{"formula": "orthorhombic V3Pd4", "sg": "Cmmm", "case": "Zn incorporated on the Pd sublattice (15-fold site), 1 of 16 replaced", "xc": "r²SCAN+SOC", "DOS near EF (about ±0.4 eV) [states/eV per atom]": 0.804}
{"formula": "Co2Cu3NiAl6", "sg": "Pm", "xc": "vdW-DF-C09", "remark": "doubtful: it includes the strain energy of another functional's geometry", "mixing enthalpy with respect to P2/m Co5NiAl6 and P2/m Cu5NiAl6 [meV/atom]": -27.34}
{"formula": "(100) tetragonal Sc2CoAl4Ge2 surface", "sg": "I4/mmm", "case": "4.0 Å thick film", "xc": "HISS", "calculated Eg [eV]": 0.00}
{"formula": "Cu3SbSe4", "sg": "I-42m", "case": "In substituting for Sb, 1 in 4", "xc": "r²SCAN+SOC", "remark": "doubtful: it includes the strain energy of another functional's geometry", "substitution energy [eV]": -1.39}
{"formula": "TiO2-II", "sg": "Pbcn", "case": "Pb incorporated on the Ti sublattice, 1 of 8 replaced", "xc": "mBEEF", "remark": "doubtful: it includes the strain energy of another functional's geometry", "substitution energy [eV]": 7.57}
{"formula": "(110) tetragonal TaPd5Zn4 surface", "sg": "P4/mmm", "case": "4.0 Å thick film", "xc": "HSE", "calculated Eg [eV]": 0.00}
{"formula": "Fe2Co3Ni2", "sg": "C2/m", "xc": "EAM (force field)", "V/N [Å^3/atom]": 11.2}
{"formula": "orthorhombic Cu2ZnSnO4", "sg": "Pmm2", "case": "Mg incorporated on the Cu sublattice (site 1 of 2), 1 of 8 replaced", "xc": "r²SCAN+D3(BJ)-ATM", "remark": "doubtful: the cells may differ in a second way, such as a distortion that only some of them made, so their differences needn't come from the stated change", "DOS near EF (about ±0.4 eV) [states/eV per atom]": 0.101}